r²SCAN+rVV10 predicts that SiMe3(NMe2) adsorbed on hydroxylated bixbyite In2O3(111), with 3.4 bridging OH per nm² (not dissociated, surface concentration 0.56E14 cm-2) has a shortest N-In bond length between adsorbate and surface of 2.71 Å, a maximum adsorption-induced Si–N bond length change of 0.066 Å and a maximum adsorption-induced C–N bond length change of 0.028 Å.

r²SCAN+rVV10 gives SiH₃(NiPr₂) on the bare surface of amorphous InGaZnO₄ (not dissociated, surface concentration 0.86E14 cm-2) (remark: partly dissociated, with a bond stretched by over 18%; one small patch, and a learned potential made the glass; at best metastable, as a reacted form is lower in r2SCAN+rVV10; a bond of the surface opens) a shortest N-In bond length between adsorbate and surface of 2.21 Å, a shortest Si-O bond length between adsorbate and surface of 1.67 Å, a shortest H-Zn bond length between adsorbate and surface of 1.62 Å, a maximum adsorption-induced Si–H bond length change of 0.273 Å, a maximum adsorption-induced Si–N bond length change of 0.239 Å and a maximum adsorption-induced C–N bond length change of 0.042 Å.

r²SCAN+rVV10 predicts that SiH3(NiPr2) adsorbed on bare InP(110) (coverage 0.68 per nm², intact) has a shortest N-In bond length between adsorbate and surface of 2.60 Å, a maximum adsorption-induced Si–N bond length change of 0.069 Å, a maximum adsorption-induced C–N bond length change of 0.036 Å and a maximum adsorption-induced Si–H bond length change of -0.013 Å.